Simulation summary

HSE06 hybrid DFT run on NbMnRuIr [F-43m], +0.5% biaxial strain in the (111) plane finished: density of states within about 0.2 eV of the Fermi level = 0.118 states/eV per atom, spin polarisation near the Fermi level = -10.66 %, largest spin moment on one atom = 4.289 μB, energy relative to the unstrained cell = 1.077 meV/atom, mean in-plane stress, positive in tension = 2.297 GPa
SevenNet-l3i5 (machine-learned potential) run on orthorhombic PtSi [Pnma], -1.5% biaxial strain in the (100) plane finished: energy relative to the unstrained cell = 4.054 meV/atom, mean in-plane stress, positive in tension = -2.786 GPa
optB88-vdW run on KTlSeS [Ima2] (remark: doubtful) finished: mean electron mass = 0.40 m_e
LDA (VWN) run on YNi2Al3 [P6/mmm], in the YPd2Al3 lattice finished: density of states within about 0.2 eV of the Fermi level = 0.547 states/eV per atom, largest spin moment on one atom = 0.000 μB